Na2Zn2CSe (P4mm) | RPBE+D3 | reciprocal of the direction-averaged inverse hole effective mass: 0.812 mₑ
ordered MoSe1.25Te0.75 (P3m1) | DFT (PBE) (remark: doubtful: the gap is so narrow that the bands may be inverted) | reciprocal of the direction-averaged inverse hole effective mass: 1.234 mₑ
ordered Hf0.25Ti0.75O2 (R-3m) | DFT (PBEsol) | reciprocal of the direction-averaged inverse hole effective mass: 0.643 mₑ
ordered Hf0.75Zr0.25Se2 (P-42m) | DFT (PBE) (remark: doubtful) | reciprocal of the direction-averaged inverse hole effective mass: 0.717 mₑ